hexagonal barium titanate, Gd incorporated on the Ba sublattice, site 4f at 1/3 2/3 0.1, in the growth that favours it most; r²SCAN with HSE06 band edges (remark: further charges may be stable; The perfect crystal gains by a distortion that a defect or a carrier set off in another calculation, so it is probably unstable at 0 K, and these numbers are for the undistorted form); defect formation energy ΔHD,q (q = +1, EF = EV) -2.85 eV
cubic scandium oxide (Ia-3), Fe interstitial defect, in the growth that favours it most; r²SCAN with HSE06 band edges (remark: further charges may be stable); defect formation energy ΔHD,q (q = +1, EF = EV) -0.05 eV
chalcopyrite AgGaSe2 (I-42d), interstitial Ga, in the growth that favours it most; r²SCAN+rVV10 with HSE06 band edges (remark: further charges may be stable); defect formation energy ΔHD,q (q = +3, EF = EV) 0.68 eV; defect formation energy ΔHD,q (q = +2, EF = EV) 1.34 eV; defect formation energy ΔHD,q (q = +1, EF = EV) 1.40 eV
tungsten oxytetrafluoride (I4), Nb incorporated on the W sublattice, in the growth that favours it most; r²SCAN+rVV10 with HSE06 band edges (remark: further charges may be stable); defect formation energy ΔHD,q (q = 0, EF = EV) 2.58 eV; defect formation energy ΔHD,q (q = -1, EF = EV) 5.15 eV
InAlN2 (I-42d), native N interstitial, in equilibrium with the phases into which the crystal would decompose; r²SCAN with HSE06 band edges (remark: further charges may be stable); defect formation energy ΔHD,q (q = +3, EF = EV) 1.18 eV
K2(OH)Br (P21/m), Br-on-O antisite, in the growth that favours it most; r²SCAN with HSE06 band edges; defect formation energy ΔHD,q (q = +1, EF = EV) 0.38 eV
LaTmO3 (Pnma), La-on-Tm antisite, in the growth that favours it most; r²SCAN with HSE06 band edges (remark: further charges may be stable); defect formation energy ΔHD,q (q = 0, EF = EV) 0.99 eV
Bi2S6O21 (P-1), Ho incorporated on the Bi sublattice, site 2i at 0.34 0.41 0.72, in the growth that favours it most; r²SCAN+rVV10 with HSE06 band edges (remark: Its formation energy is below zero at every Fermi level, so either the crystal takes up this defect in bulk, or a competing phase that would limit it isn't listed); defect formation energy ΔHD,q (q = 0, EF = EV) -0.76 eV